Within PBEsol, orthorhombic Al3As3GaSb (Ima2) is found to have a m_e* of 0.14 m_e.
Within r²SCAN+D3(BJ), trigonal ReSTe3V (P3m1) (external pressure of 2 GPa) is found to have an a-axis lattice constant of 3.427 Å, a c of 12.76 Å, a ρ_calc of 8.345 g cm⁻³ and an average nearest-neighbor distance ⟨d_NN⟩ of 2.570 Å.
Within rigid-ion Morse (force field), Ba2SrTi3O9 (Pm) (+1.6% biaxial strain in the (001) plane) (remark: doubtful) is found to have an E_strained − E_unstrained of 4.295 meV/atom and a mean in-plane normal stress in the tension-positive convention of 3.328 GPa.
PtS2 (P-3m1) (+3% uniaxial strain along [1-100]) was studied in r²SCAN+rVV10 (remark: doubtful: it relaxed to a cell whose proportions differ from the given one's by over 8%), where its E_strained − E_unstrained equals 8.469 meV/atom and its uniaxial stress (tension positive) equals 4.966 GPa.
IrPt3Ge4 (Pm) was studied in PET-OMat-S (machine-learned potential), where its formation energy equals -0.44 eV per atom.
Within r2SCAN, CuSbF4 (R-3m) is found to have an atomic volume of 13.4 Å^3/atom.
monoclinic NbP2Ta (Cc) was studied in PBEsol, where its ρ_calc equals 8.989 g cm⁻³, its average nearest-neighbor distance ⟨d_NN⟩ equals 2.514 Å, its a-axis lattice constant equals 9.365 Å, its cell length b equals 9.365 Å, its c equals 6.122 Å and its β angle of the conventional unit cell equals 112.5 degrees.
tetragonal CGe2Sn3 (I-4m2) was studied in LDA, where its atomic volume equals 23.7 Å^3/atom.
Ti3SnO8 (C2/m) was studied in PBEsol, where its calculated smallest direct gap equals 1.646 eV.
Within HSE06@PBE, orthorhombic Ge3O8Sn (Immm) is found to have a calculated energy band gap of 3.00 eV.
LiNbO3-type manganese metastannate was studied in PBEsol, where its formation energy equals -1.51 eV per atom.
TiSi (Cmmm) (-0.5% biaxial strain in the (010) plane) was studied in PBEsol, where its a-axis lattice constant equals 3.608 Å, its cell length b equals 4.143 Å, its c equals 3.775 Å, its ρ_calc equals 4.471 g cm⁻³, its average nearest-neighbor distance ⟨d_NN⟩ equals 2.611 Å and its shortest bond length from Si to its first coordination sphere equals 2.611 Å. When unstrained TiSi (FeB type, Pnma) is measured, the density is 4.34 g/cm³.
Within rev-vdW-DF2, tetragonal zirconium silicon telluride (ZrSiTe) (P4/nmm) (remark: doubtful) is found to have a density of states within about 0.2 eV of the Fermi energy of 0.194 states/eV per atom.
Within revPBE, La3LiAu2O6 (C2/m) is found to have a formation energy of -2.33 eV per atom.
Sc3In2N5 (R-3m) was studied in PBE+rVV10L (remark: doubtful: it includes the strain energy of another functional's geometry), where its formation energy equals -1.09 eV per atom.
monoclinic S2Se3Te3Zn8 (Pm) was studied in PBE, where its ρ_calc equals 5.038 g cm⁻³, its average nearest-neighbor distance ⟨d_NN⟩ equals 2.467 Å, its a-axis lattice constant equals 7.137 Å, its cell length b equals 4.124 Å, its c equals 13.52 Å and its β angle of the conventional unit cell equals 90.03 degrees.